We ran r²SCAN on the (11-20) surface plane of F6PdZn (R-3, no. 148) (film thickness 10.0 Å) and found that its ionization potential is 9.0 eV.

We ran PBEsol+D3 on the (10-10) surface of Zn6Se5Te (P31m) (12.1 Å film) and found that its ionization potential is 5.7 eV.

When the (100) surface plane of BiO4P (Cmcm, no. 63) (film thickness 7.0 Å) is calculated with r2SCAN+D3(BJ)-ATM, the ionization potential is 6.4 eV.

When the (010) surface plane of Mg2O3Zn (Ama2, no. 40) (film thickness 4.0 Å) is calculated with MS1, the ionization potential is 5.6 eV.

We ran r²SCAN on the (11-20) surface plane of CuKTe (P-6m2, no. 187) (film thickness 11.0 Å) and found that its ionization potential is 3.9 eV.

We ran r²SCAN on the (10-11) surface plane of Nb2O3 (R-3, no. 148) (film thickness 12.5 Å) and found that its ionization potential is 4.6 eV.

When the (010) surface of SnSeTe (Pnma) (8.1 Å film) is calculated with r²SCAN, the ionization potential is 5.1 eV.

We ran LDA on S substituting for Cl (next to 1 Mg and 2 Mn) in a sheet of Mg2MnCl6 (1 in 18) (remark: doubtful) and found that its ionization potential is 6.1 eV.

When the (100) surface plane of HNa2PZn (P21/m, no. 11) (film thickness 6.0 Å) is calculated with LDA, the ionization potential is 2.2 eV.

When the (10-10) surface plane of BiKS2 (P-3m1, no. 164) (film thickness 10.5 Å) is calculated with sX-LDA, the ionization potential is 5.5 eV.

When the (010) surface plane of GaInSe3 (Cc, no. 9) (film thickness 11.9 Å) is calculated with GGA-PBEsol, the ionization potential is 5.8 eV.

We ran AM05 on the (010) surface of Cs2In2As2O (C2/m) (10.8 Å film) and found that its ionization potential is 3.4 eV.

We ran GGA-PBEsol on the (001) surface of SrGeSe3 (C2/m) (9.4 Å film) and found that its ionization potential is 5.1 eV.

We ran HSE on a (001) film of Ca2CdO3 (about 10 Å thick ({110} on the underlying cubic axes)) and found that its ionization potential is 4.2 eV.

When a sheet of La2PbI2 (P-3m1) (2 layers) is calculated with optB86b-vdW, the ionization potential is 4.4 eV.

When the (100) surface plane of Hg2MgTe3 (Cmc21, no. 36) (film thickness 20.6 Å) is calculated with HISS, the ionization potential is 6.0 eV.

We ran vdW-DF2 on the (100) surface plane of Ca2Pb (Pnma, no. 62) (film thickness 11.0 Å) and found that its ionization potential is 3.2 eV.

When the (11-20) surface plane of Cd4S3Te (R3m, no. 160) (film thickness 6.3 Å) is calculated with HSE, the ionization potential is 6.1 eV.

We ran HSE on the (001) surface plane of CuF6Zr (C2/m, no. 12) (film thickness 4.1 Å) (remark: doubtful) and found that its ionization potential is 11.1 eV.

When the (10-10) surface plane of GaO3Sc (P63/mmc, no. 194) (film thickness 11.4 Å) is calculated with HSE, the ionization potential is 5.8 eV.

When a nanosheet of Hf3S10Ti2 is calculated with GGA-PBEsol, the ionization potential is 6.0 eV.

We ran MS0 on the (100) surface plane of Fr2I4Sn (I4/mmm, no. 139) (film thickness 12.3 Å) and found that its ionization potential is 4.7 eV.

We ran GGA-PBEsol on the (110) surface plane of Al2AsBi (I-42d, no. 122) (film thickness 4.3 Å) and found that its ionization potential is 5.1 eV.

We ran r2SCAN+rVV10 on a nanosheet of F12NiTa2 (P-1, no. 2) (thickness of 2 layers) and found that its ionization potential is 8.5 eV.

We ran GGA-PBEsol on the (11-20) surface plane of Al4AsP2Sb (P3m1, no. 156) (film thickness 10.0 Å) and found that its ionization potential is 5.0 eV.

We ran optPBE-vdW on the (010) surface plane of Al3AsInSb3 (Cm, no. 8) (film thickness 10.8 Å) and found that its ionization potential is 5.0 eV.

When Cd substituting for Ga (CdGa) in a sheet of GaHgITe (1 out of 9) is calculated with HISS (remark: doubtful), the ionization potential is 6.0 eV.

We ran HSE on the (001) surface plane of Br4Cu2KLi (I222, no. 23) (film thickness 4.2 Å) and found that its ionization potential is 6.5 eV.

When a (100) film of RbIn4I5 (about 11 Å thick ({310} on the underlying cubic axes), with Au for the outermost In) is calculated with HSEsol, the ionization potential is 5.3 eV.

We ran HISS+SOC on the (10-11) surface plane of O6Os2Sr (P-31m, no. 162) (film thickness 10.2 Å) and found that its ionization potential is 5.0 eV.

When a nanosheet of Br2ISc (C2/m, no. 12) (thickness 1 layer) is calculated with HSE06+D3, the ionization potential is 7.5 eV.

When the (100) surface plane of Se3Sn (P21/m, no. 11) (film thickness 16.8 Å) is calculated with GGA-PBEsol, the ionization potential is 4.5 eV.